Calculated properties

Formula & Space group & System & Theory & Remark & Result \\
\hline
a-In–Ga–Zn–O with cation ratio In:Ga:Zn = 3:1:1 & - & H atom (of a hydroxyl; nearest O at 1.004 and 1.55 Å; its O has Ga at 1.93 Å (which has 3 O), In at 2.27 Å (6 O), Zn at 2.28 Å (5 O)) at interstitial H (charge -1; as a hydroxyl; nearest metals Zn at 2.5 Å, In at 2.6 Å, In at 2.6 Å, Ga at 2.6 Å and In at 2.9 Å) & LAK on r²SCAN geometries & such values missed their lab check, which had only other elements; a learned potential made the glass; metals trap two of the electrons, and in HSE06 such forms are almost never as stable as charge +1; includes a lasting rearrangement of the glass & electric quadrupole coupling constant C_Q of the ²H nucleus 0.175 MHz; electric field gradient asymmetry parameter 0.04 \\
monoclinic ZrO$_2$ & P2$_1$/c & substitutional gold impurity at the zirconium site (AuZr), charge -1, atom: Au with 4 O at 1.96 to 2.03 Å, part of the defect & DFT (r2SCAN) & - & QTAIM atomic charge of Au in the ground state 1.18 e \\
In-Zn-O in the amorphous phase (In:Zn at. ratio 2:1) & - & H on metal at an O vacancy holding one H (charge +1) & LAK on r²SCAN geometries & such values missed their lab check, which had only other elements; a learned potential made the glass; some sites aren't minima in HSE06; some sites include a lasting rearrangement of the glass & absolute ²H quadrupole coupling constant C_Q, averaged over 24 sites 0.054 MHz; smallest ²H NMR quadrupolar coupling magnitude C_Q in a set of 24 sites 0.022 MHz; highest absolute value of C_Q(²H) across 24 sites 0.086 MHz; 1σ dispersion in the magnitude of C_Q (e²qQ/h) for ²H over 24 sites 0.014 MHz; average of abs(C_Q) for hydrogen-2 over the 15 sites where it is bound to 2 In 0.055 MHz; mean magnitude of the nuclear quadrupole coupling constant C_Q of ²H over the 3 sites bonded to 2 In and 1 Zn 0.039 MHz \\
Ga-Zn-O in the amorphous phase (Ga:Zn at. ratio 1:5) & - & Zn atom (neighbours O at 1.96, 1.97 and 2.15 Å; H at 1.65 Å; nearest metal Zn at 2.80 Å; 1.65 Å from the defect) at an O vacancy holding one H (charge -1; as H on metal; the missing O was bonded to 4 Zn; nearest metals Zn at 1.6 Å, Zn at 1.8 Å, Zn at 2.1 Å, Zn at 2.3 Å and Zn at 3.1 Å) & LAK on r²SCAN geometries & such values missed their lab check; a learned potential made the glass; it may ionize in a larger cell; metals trap two of the electrons, and in HSE06 such forms are almost never as stable as charge +1 & C_Q(⁶⁷Zn) 25.5 MHz; electric field gradient asymmetry parameter 0.71 \\
reaction TiF4(g) + 3/2 Si2H6(g) → TiSi2(s) + SiF4(g) + 9/2 H2(g) & - & - & CCSD(T) with measured sublimation enthalpies and rev-vdW-DF2's formation energy of the solid & - & enthalpy of reaction at 298 K -2.93 eV \\
the reaction AlH(CH3)2I* → AlH(CH3)2* + I* on Al/Cu-terminated θ-CuAl2(101) & - & - & r²SCAN+rVV10//rev-vdW-DF2 & this method puts whole depositions too far uphill; a bond is so stretched that an adsorbate may be little more than its pieces & energy change of the surface reaction, each species adsorbed on its own 0.02 eV \\
rutile GeO$_2$ (P42/mnm) with Hf/(Hf+Ge) = 2.08% (7.5×10²⁰ cm⁻³) & - & regularly spaced neutral dopants, constrained to the pristine r2SCAN cell, no SO coupling & DFT (r2SCAN) & not checked against measurements & impurity potential seen by electrons 1.07 eV from E$_C$ at a crystal momentum transfer of 0.62 Å⁻¹ (rms matrix element × V$_{cell}$) 16 eV Å³ \\
amorphous InGaZnO4 & - & O atom (neighbours Ga at 1.86 Å (which has 5 O), Ga at 1.89 Å (5 O), In at 2.16 Å (5 O)), defect-free, quenched sample 6, 1 eV broadening, energy scale calibrated to ZnO's measured peak & LAK with a full core hole on r²SCAN geometries & not checked against measurements; a learned potential made the glass & absolute height of the 1st of 3 peaks in the oxygen K-edge absorption spectrum 0.94 Mb; O K-edge XAS peak cross-section (peak 2 of 3) 0.66 Mb; oxygen K-edge X-ray absorption cross section at peak 3 of 3 0.74 Mb \\
α-cristobalite SiO$_2$(101) slab bearing 4.9 single silanols (≡Si-OH) per square nanometer of surface & - & band of the antisymmetric C-H stretch of CH3 bonded to O (2 modes per cell) at the reacting site after the step O-H* + Hf(MeCp)2Me(OMe) → O-Hf(MeCp)Me(OMe)* + MeCpH, supercell cross-section 1.6 nm² & rev-vdW-DF2 & the product may have lower forms & avg. bond length (stretching bonds) 1.104 Å \\
GaN & - & pair made of a substitutional beryllium impurity at the gallium site and a substitutional arsenic impurity at the nitrogen site (BeGa–AsN), charge 0, spin 1/2, about Cs symmetry, nucleus: As with 1 Be at 2.28 Å and 3 Ga at 2.29 to 2.30 Å, part of the defect and with the most spin & PBEsol on HSE06 geometries & - & C$_Q$(⁷⁵As) 166 MHz; atomic spin population (Voronoi partitioning) 0.380 electrons \\
ferroelectric Pca2_1 ZrO$_2$(001) film sandwiched between Mo(110) electrodes under short-circuit conditions & - & 8 cation planes thick, bcc Mo strained to fit the film, abrupt single-domain model, polarization counted from cubic fluorite, with 1 O removed for each outermost cation at its top interface, polarized away from the top interface & PBEsol on r²SCAN+rVV10 geometries & not checked against measurements; an energy is sensitive to the k-mesh; includes any change in the interface's reconstruction & uncorrected energy cost of removing oxygen from the stoichiometric interface, with O$_2$ at 0 K as reference 4.29 eV per O removed \\
o-HfO$_2$ & Pca2$_1$ & pair made of a substitutional tantalum impurity at the hafnium site and a substitutional lanthanum impurity at the hafnium site (TaHf–LaHf), charge -3, spin 1/2, about C1 symmetry, nucleus: Hf with 7 O at 2.05 to 2.20 Å, 3.44 Å from the atom with the most spin & PBEsol on HSE06 geometries & hardly checked against measurements for such a metal; the electron may be partly the host's own; the isotropic part lacks core polarization & Hf-177 isotropic HFCC 32.2 MHz; ¹⁷⁷Hf dipolar HFC A$_{dip}$ (A∥ = A$_{iso}$ + 2A_dip) -0.73 MHz \\